Computed values

| formula | case | functional | remark | result |
|---|---|---|---|---|
| N_C–H complex near the interface between SiO2 and the polar faces of 4H-SiC | 3.9 Å deep in 4H-SiC, interface 1, Si-face (0001) 4H-SiC/SiO2 | HISS | one site in one model; the passivant doesn't stay bonded at the defect; not checked against measurements | ΔE_rxn of passivation by atom exchange with molecular H2 (< 0 if exothermic, mid-gap Fermi level in 4H-SiC) 1.78 eV |
| an O vacancy with added 2 H near the interface of Al2O3 on GaN(0001) | 0.8 Å into the amorphous Al2O3 from interface 1, the Ga face, (0001), of GaN against Al2O3 | HISS | one site in one model; a lower structure may be missing; not checked against measurements | defect passivation energy with a reservoir of H2 molecules and a mid-gap Fermi level in GaN (negative for an exothermic reaction) -0.71 eV |
| a Si vacancy with added H near the interface of HfSiO4 on Si(001) | 3.1 Å into the Si from interface 1, the upper (001) face of Si against HfSiO4 | HSE06 hybrid DFT | one site in one model; includes a wider rearrangement of the stack; the defect moves or rebonds away from this site; not checked against measurements | passivation reaction energy referenced to molecular H2 (EF at Si mid-gap, negative = exothermic) 0.38 eV |
| O dangling bond (backed by one Al and one H) with added H near the interface of amorphous Al2O3 on monolayer WSe2 | 1.9 angstroms inside the Al2O3 (amorphous) from interface 2 | r²SCAN+rVV10 | one site in one model; includes a wider rearrangement of the stack; a lower structure may be missing; not checked against measurements | passivation reaction energy (negative if exothermic) exchanging atoms with H2 molecules at a Fermi level at mid-gap of monolayer WSe2 -0.55 eV |
| O vacancy with added 2 H near the interface of amorphous Al2O3 on ZnO(11-20) | distance from interface 1 into the ZnO: 0.5 Å | r2SCAN meta-GGA | one site in one model; not checked against measurements | defect passivation energy with a reservoir of H2 molecules and a mid-gap Fermi level in ZnO (negative for an exothermic reaction) -2.06 eV |
| O-site C with added H close to the a-SiO2/a-InGaZnO4 interface | 1.7 angstroms inside the InGaZnO4 (amorphous) from interface 1 | HSE06 hybrid DFT | one site in one model; includes a wider rearrangement of the stack; an unsure charge correction; its depth differs with its charge; the passivant doesn't stay bonded at the defect; a nearby site is lower; a lower state of another sort isn't counted; not checked against measurements | ΔE_pass relative to H2 molecules, EF at mid-gap of a-InGaZnO4 (negative = exothermic) -1.87 eV |
| •In≡P2O dangling bond with an added H, near the HfO2/InP(001) interface with In termination | 1.0 Å from interface 2 on the InP side, bottom cation-terminated InP(001) surface in contact with HfO2 | HSE06 hybrid DFT | one site in one model; a lower structure may be missing; not checked against measurements | defect passivation energy with a reservoir of H2 molecules and a mid-gap Fermi level in InP (negative for an exothermic reaction) 1.09 eV |
| a Ga dangling bond (backed by three As) with added H near the interface of Al2O3 on In0.5Ga0.5As(110) | 1.1 Å into the In0.5Ga0.5As from interface 1, the upper (110) face of In0.5Ga0.5As against Al2O3 | HISS | one site in one model; a lower structure may be missing; not checked against measurements | defect passivation energy with a reservoir of H2 molecules and a mid-gap Fermi level in In0.5Ga0.5As (negative for an exothermic reaction) -0.03 eV |
| O-site N with added H close to the a-Al2O3/a-InGa3Zn2O8 interface | 6.3 angstroms inside the InGa3Zn2O8 (amorphous) from interface 1 | HSE06 hybrid DFT | one site in one model; includes a wider rearrangement of the stack; an unsure charge correction; the passivant doesn't stay bonded at the defect; not checked against measurements | ΔE_pass relative to H2 molecules, EF at mid-gap of a-InGa3Zn2O8 (negative = exothermic) -1.81 eV |
| O dangling bond (backed by one Si) with added H near the interface of SiO2 on Si(111) (model 2) | 0.7 angstroms inside the SiO2 (amorphous) from interface 2 | HSE06 hybrid DFT | one site in one model; a lower structure may be missing; this method missed its lab check | passivation reaction energy referenced to molecular H2 (EF at Si mid-gap, negative = exothermic) -2.06 eV |